| Crystal | Space group | Case | experimental value | Method | Remark | IP [eV] |
|---|---|---|---|---|---|---|
| stishovite (O₂Si) | - | (001) surface plane, 5.4 Å film | O2Si (amorphous): ionisation energy = 9.4 eV | PBEsol | - | 7.98 |
| Bi₄GeSe₄SnTe₄ | - | two-dimensional structure | - | r2SCAN | doubtful | 4.95 |
| In2Al2N3As | Cm | (010) surface, 3.5 Å film | - | PBEsol | - | 5.39 |
| HfZrS₄ (hafnium zirconium sulfide) | C2/m, monoclinic | two-dimensional structure, 2 layers | - | PBEsol | - | 6.36 |
| BiSbSnTe₄ | - | two-dimensional structure | - | PBE | doubtful | 4.49 |
| zincblende InP | F4̄3m, cubic | (110) surface plane, 12.4 Å film | ionisation energy = 5.77 eV (single crystal, (110) face, 1x1 surface) | LDA | - | 5.33 |
| 2H-S₂Sn | - | two-dimensional structure, 4 layers | S2Sn (P-3m1): ionisation energy = 6.44 eV (single crystal, 300 K, slight surface contamination, possible band bending, XPS) | r2SCAN+D3(BJ) | - | 7.03 |
| gamma-NOTa | - | (100) surface plane, 12.4 Å film | - | PBE | - | 6.86 |
| BN | Fmm2, orthorhombic | two-dimensional structure, 1 layer | - | LDA | - | 6.08 |
| MgTe (magnesium telluride) | - | slab cut parallel to the (110) plane, about 12 Å thick, with Se for the outermost Te | - | PW91 | - | 4.56 |
| GaAlAs2 | Pmc21 | (010) surface, 20.8 Å film | - | PBE0@PBE | - | 5.81 |
| LaYSc₂O₆ (lanthanum yttrium scandium oxide) | Cm, monoclinic | (010) surface plane, 3.5 Å film | - | LDA | - | 5.55 |
| GeBi2Te4 | - | sheet, under +1% of biaxial strain in its plane | - | vdW-DF-C09 | doubtful | 5.35 |
| In2AlP3 | Cc | (010) surface, 10.5 Å film | - | r2SCAN | - | 5.55 |
| InGaS₂ (indium gallium sulfide) | P6₃mc, hexagonal | two-dimensional structure, 3 layers | - | optB88-vdW | doubtful | 6.31 |
| YF₃ (yttrium fluoride) | Pnma, orthorhombic | (010) surface plane, 6.9 Å film | - | PBE0@PBE | - | 11.33 |